Q: What does r2SCAN+rVV10 give for CaMgSeS (R3m)?
A: The shear elastic modulus is 42 GPa and the modulus of elasticity is 104 GPa.

Task: estimate the DFT-PBEsol result for Ti3S(001) surface (P4/nmm, No. 129).
Answer: WF 4.2 eV

Task: estimate the DFT-r2SCAN result for W3Ti2N6 (P63/mcm, No. 193).
Answer: computed band-gap energy 0.0 eV

Task: estimate the DFT-r2SCAN result for Sc2Y5S8 (Immm, No. 71).
Answer: shear elastic modulus 55 GPa and modulus of elasticity 136 GPa

Q: What does DFT-r2SCAN give for GaZn2CuNi2(111) surface (P4/mmm, No. 123) (no spin)?
A: The WF is 4.6 eV.

Q: What does DFT-r2SCAN give for a neutral N vacancy in TiMgN2 (Pmc21, No. 26)?
A: The total magnetic moment change ΔM upon vacancy formation is 0.00 Bohr magnetons.

Q: What does HSE06, as a correction to r2SCAN+rVV10 give for CdHgO2(11-1) surface (C2/m, No. 12)?
A: The HSE06-calculated ionization energy (IE) is 5.97 eV and the EA (HSE06, most stable surface) is 3.92 eV.

Q: What does the study of doping limits (r2SCAN+rVV10, against HSE06's band edges) give for Li2BaSnS4 (I-42m)?
A: The p-type Fermi-level pinning energy above the valence-band maximum is 0.30 eV and the n-type doping limit below the CBM is 0.87 eV.